{"formula": "orthorhombic nickel germanide", "sg": "Pnma, no. 62", "case": "(010) face, 6.9 Å film", "xc": "GGA-PBEsol", "DOS within ~0.4 eV of E_F [states/eV per atom]": 0.520}
{"formula": "YLuAsBi", "sg": "R3m, no. 160", "xc": "GGA-PBE", "DOS within ~0.4 eV of E_F [states/eV per atom]": 0.212}
{"formula": "ordered Ga0.5Al0.5Ni", "sg": "Fm-3m, no. 225", "xc": "GGA-PBE", "DOS within ~0.4 eV of E_F [states/eV per atom]": 0.466}
{"formula": "PtPdSi2", "sg": "Pmc21", "case": "Zn substituting for Pt, 12.5% Zn", "xc": "r²SCAN", "DOS within ~0.4 eV of E_F [states/eV per atom]": 0.266}
{"formula": "zirconium tin telluride ZrSnTe4", "sg": "P3m1, no. 156", "case": "neutral vacant tellurium site (Va(Te)) (site 1 of 4), 24-atom cell", "xc": "PBE+D3(BJ)", "DOS within ~0.4 eV of E_F [states/eV per atom]": 0.583}
{"formula": "platinum palladium nickel germanide PtPd2NiGe4", "sg": "Pm, no. 6", "xc": "vdW-DF", "DOS within ~0.4 eV of E_F [states/eV per atom]": 0.324}
{"formula": "ordered Sn0.125Si0.375Ge0.5", "sg": "P3m1, no. 156", "case": "arsenic-on-germanium substitution (As(Ge)) (site 3 of 4), 1 in 16", "xc": "GGA-PBEsol", "DOS within ~0.4 eV of E_F [states/eV per atom]": 0.132}
{"formula": "palladium diselenide (PdSe2)", "sg": "Pa-3, no. 205", "xc": "DFT-LDA", "DOS within ~0.4 eV of E_F [states/eV per atom]": 0.551}
{"formula": "intermetallic BaAg5", "sg": "P6/mmm, no. 191", "case": "zinc-on-silver substitution (Zn(Ag)) (6-fold site), under -0.8% of biaxial strain in the (0001) plane, 10% Zn", "xc": "GGA-PBEsol", "DOS within ~0.4 eV of E_F [states/eV per atom]": 0.445}
{"formula": "niobium tungsten molybdenum carbide NbW2Mo3C6", "sg": "P3m1, no. 156", "xc": "GGA-PBE", "DOS within ~0.4 eV of E_F [states/eV per atom]": 0.290}
{"formula": "magnesium aluminum boride MgAlB4", "sg": "Immm, no. 71", "xc": "r2SCAN+D3(BJ)", "DOS within ~0.4 eV of E_F [states/eV per atom]": 0.127}
{"formula": "cobalt copper silicide CoCuSi4", "sg": "R-3m, no. 166", "case": "under +4.5% of biaxial strain in the (0001) plane ({111} on the underlying cubic axes)", "xc": "GGA-PBEsol", "DOS within ~0.4 eV of E_F [states/eV per atom]": 0.337}